At the DFT-PBEsol level, tetragonal TiCr2Pd9 in P4/mmm shows an elastic stiffness c13 of 157.5 GPa, an elastic stiffness c33 of 258.4 GPa, an elastic stiffness c44 of 117.7 GPa, a largest local magnetic moment (spin contribution) of 2.869 Bohr magnetons, a ν_VRH of 0.311 and a polycrystalline longitudinal sound velocity of 5.322 km s⁻¹.